Zr3Fe4Ge4 (space group Immm, No. 71) | r2SCAN | shortest Fe–Ge distance 2.41 Å | shortest Zr–Ge distance 2.82 Å
RaPoO3 (space group P21/m, No. 11) | r²SCAN+rVV10 | shortest Po–O distance 1.98 Å | shortest Ra–O distance 2.78 Å
CsLiMo3O10 (space group Pnma, No. 62) | r2SCAN | shortest Mo–O distance 1.70 Å | shortest Li–O distance 1.92 Å | shortest Cs–O distance 3.05 Å
Rb2LiGdCl6 (space group Fm-3m, No. 225) | r²SCAN+rVV10 | shortest Li–Cl distance 2.51 Å | shortest Gd–Cl distance 2.64 Å | shortest Rb–Cl distance 3.64 Å
lead nickelate (PbNiO3) (space group R3c, No. 161) | r²SCAN+U | shortest Ni–O distance 2.05 Å | shortest Pb–O distance 2.14 Å
Y4SbAsS2 (space group P2/m) | r2SCAN | shortest Y–S distance 2.80 Å | shortest Y–As distance 2.88 Å | shortest Y–Sb distance 2.98 Å
RuI3Cl (space group Cmcm, No. 63) | r²SCAN+rVV10 | shortest Ru–Cl distance 2.35 Å | shortest Ru–I distance 2.58 Å
LiTlPaTe3 (space group P21/m) | r²SCAN+rVV10 | shortest Li–Te distance 2.76 Å | shortest Pa–Te distance 3.01 Å | shortest Tl–Te distance 3.51 Å